Within PBEsol, CoNiSi<sub>2</sub> (cobalt nickel silicide) [P4/mmm] (-3.6% (100) biaxial strain) is found to have a c-axis lattice parameter of 5.345 Å, a calculated density of 6.811 g/cm³, an average nearest-neighbor distance ⟨d<sub>NN</sub>⟩ of 2.396 Å, a minimum distance from Co to its nearest neighbors of 2.390 Å, a first-shell Co bond distance (max.) of 2.390 Å and a lattice strain Δd/d<sub>0</sub> of the (100) planes of 6.967 %. PbTiCl6 [R3] (+3% biaxial strain in the (0001) plane) was studied in rev-vdW-DF2 (remark: doubtful), where its c-axis lattice parameter equals 16.19 Å. Within PBE, La3ScO6 [R-3] (-1.5% biaxial strain in the (11-20) plane) is found to have a c-axis lattice parameter of 11.34 Å, a calculated density of 5.623 g/cm³, an average nearest-neighbor distance ⟨d<sub>NN</sub>⟩ of 2.220 Å, a minimum distance from La to its nearest neighbors of 2.361 Å, a first-shell La bond distance (max.) of 2.510 Å and a lattice strain Δd/d<sub>0</sub> of the (11-20) planes of 1.406 %. Sr<sub>2</sub>TiVO<sub>6</sub> (strontium titanium vanadium oxide) [P4/mmm] (+0.8% (100) biaxial strain) was studied in PBE, where its c-axis lattice parameter equals 3.929 Å, its calculated density equals 5.096 g/cm³, its average nearest-neighbor distance ⟨d<sub>NN</sub>⟩ equals 2.108 Å, its minimum distance from Sr to its nearest neighbors equals 2.752 Å, its first-shell Sr bond distance (max.) equals 2.788 Å and its lattice strain Δd/d<sub>0</sub> of the (100) planes equals -0.491 %. Within PBEsol, ordered Cd<sub>0.4</sub>Zn<sub>0.6</sub>S [R3m] (-1% (11-20) biaxial strain) is found to have a c-axis lattice parameter of 48.05 Å, a calculated density of 4.565 g/cm³, an average nearest-neighbor distance ⟨d<sub>NN</sub>⟩ of 2.347 Å, a minimum distance from Zn to its nearest neighbors of 2.303 Å, a first-shell Zn bond distance (max.) of 2.364 Å and a lattice strain Δd/d<sub>0</sub> of the (11-20) planes of 1.021 %. Sn2Si3Ge5 [R3m] (-4.5% uniaxial strain along [1-100]) was studied in PBE, where its c-axis lattice parameter equals 51.15 Å, its calculated density equals 4.648 g/cm³, its average nearest-neighbor distance ⟨d<sub>NN</sub>⟩ equals 2.465 Å, its minimum distance from Ge to its nearest neighbors equals 2.434 Å, its first-shell Ge bond distance (max.) equals 2.592 Å and its mean lateral strain ε<sub>lat</sub> equals 1.137 %. intermetallic Sr<sub>5</sub>Hg<sub>4</sub>Al [P4/mmm] was studied in PBEsol (remark: doubtful), where its c-axis lattice parameter equals 19.55 Å. Within r2SCAN, ruthenium (Ru) (+0.75% (10-10) biaxial strain) is found to have a c-axis lattice parameter of 4.296 Å, a calculated density of 12.26 g/cm³, an average nearest-neighbor distance ⟨d<sub>NN</sub>⟩ of 2.655 Å, a minimum distance from Ru to its nearest neighbors of 2.655 Å, a first-shell Ru bond distance (max.) of 2.729 Å and a lattice strain Δd/d<sub>0</sub> of the (10-10) planes of -0.455 %. Measurements on unstrained Ru (hcp, P63/mmc) find a density of 12.3 g/cm³ (293 K). Measurements on unstrained Ru (hexagonal, P63/mmc) find a = 2.706, c = 4.281 Å. CaZn3O4 [I-42m] (+1% uniaxial strain along [100]) was studied in r2SCAN, where its c-axis lattice parameter equals 9.036 Å, its calculated density equals 4.773 g/cm³, its average nearest-neighbor distance ⟨d<sub>NN</sub>⟩ equals 2.010 Å, its minimum distance from Zn to its nearest neighbors equals 1.974 Å and its first-shell Zn bond distance (max.) equals 1.994 Å. tetragonal PbTiO3 [P4mm] was studied in r2SCAN (remark: doubtful), where its c-axis lattice parameter equals 4.363 Å. When PbTiO3 (P4mm) is measured, a = 3.902, c = 4.147 Å (tetragonal). Within PBEsol, Ti<sub>4</sub>CdAlC<sub>2</sub> (titanium cadmium aluminum carbide) [P-6m2] (+0.8% (10-10) biaxial strain) is found to have a c-axis lattice parameter of 14.11 Å, a calculated density of 5.162 g/cm³, an average nearest-neighbor distance ⟨d<sub>NN</sub>⟩ of 2.308 Å, a minimum distance from Cd to its nearest neighbors of 3.048 Å, a first-shell Cd bond distance (max.) of 3.074 Å and a lattice strain Δd/d<sub>0</sub> of the (10-10) planes of -0.378 %. TaWN<sub>2</sub> (tantalum tungsten nitride) [P-6m2] (-1.5% (10-10) biaxial strain) was studied in PBEsol, where its c-axis lattice parameter equals 5.657 Å, its calculated density equals 16.05 g/cm³, its average nearest-neighbor distance ⟨d<sub>NN</sub>⟩ equals 2.172 Å, its minimum distance from N to its nearest neighbors equals 2.165 Å, its first-shell N bond distance (max.) equals 2.201 Å and its lattice strain Δd/d<sub>0</sub> of the (10-10) planes equals 1.061 %.